First-principles data

compound; symmetry; system; theory; remark; result
Cs2Tl3Cl5; C2/m, No. 12; -; PET-OMat-S (machine-learned potential); -; formation energy -1.54 eV per atom
SrNbIr; P4/nmm, No. 129; W_Nb, 1 in 8; PBEsol; -; substitution energy 0.86 eV
ordered Ga0.5Al0.5As0.125Sb0.875; P1, No. 1; As_Ga^{×} (site 1 of 4), 32-atom cell, from the pure elements; r2SCAN+D3(BJ); -; formation energy 1.69 eV
AgSO4; P-1; neutral O vacancy (site 4 of 4), 36-atom cell, from the pure elements; SevenNet-0 (machine-learned potential); -; formation energy 1.49 eV
(111)-oriented Fr2PdBr6 surface; Fm-3m, No. 225; 6.2 Å film; r2SCAN+D3(BJ)+SOC; -; ionization potential 6.26 eV
ordered Ba1.5Ca0.5Mg; P4/mmm, No. 123; -; r2SCAN+SOC; -; density of states within about 0.2 eV of the Fermi level 1.059 states/eV per atom
CuSiO3 (copper(II) metasilicate); Pmma, No. 51; Ge_O (2-fold site), 1 in 24; r2SCAN+D3(BJ); not the ground state; "lattice constant a 8.148 Å; lattice constant b 2.885 Å; lattice constant c 5.058 Å; mean distance from the doped site to its 2 nearest neighbours 2.296 Å; change in volume per atom 5.751 %"
K2MnI3Cl3; Fmm2, No. 42; -; r2SCAN+rVV10; -; "density of states within about 0.4 eV of the Fermi level 0.205 states/eV per atom; spin polarisation near the Fermi level 37.51 %; largest spin moment on one atom 3.359 μB"
In3Ga3P4Sb2; Cm, No. 8; -; evGW0@r2SCAN; -; calculated band gap 0.85 eV
HfV; Pm-3m, No. 221; -; HSE06; -; "density of states within about 0.4 eV of the Fermi level 0.393 states/eV per atom; spin polarisation near the Fermi level -81.46 %; largest spin moment on one atom 2.339 μB"
Ti2VO6; P42/mnm, No. 136; v_O^{×} (site 2 of 2), 36-atom cell; r2SCAN; -; "calculated widest gap near the Fermi level 1.276 eV; calculated gap between filled and empty levels 0.000 eV"
BaMgAsF; -; (100)-oriented slab, about 11 Å thick (on the ordered crystal's own axes), with Bi for the outermost As; PBEsol; -; electron affinity 2.85 eV
Hf2Si (dihafnium silicide); -; (10-10)-oriented slab, about 12 Å thick, with Zr for the outermost Hf; PBEsol; -; "mean distance to the nearest neighbour 2.696 Å; height between the outermost atoms 10.92 Å; distance from a replaced site to the nearest atom of the rest of the film 2.738 Å"
Cs2GeP2; Ibam; neutral P vacancy, 30-atom cell; r2SCAN; -; "net spin moment of the cell 1 μB; largest spin moment on one atom 0.163 μB"
Zn6S5Te; C2; (100) surface, 5.8 Å film; HISS; -; calculated smallest direct gap 3.293 eV
(110)-oriented ordered Sr0.5Ca1.5Zn surface; P4mm, No. 99; 10.5 Å film; BLYP; doubtful: it includes the strain energy of another functional's geometry; surface energy 0.54 J/m²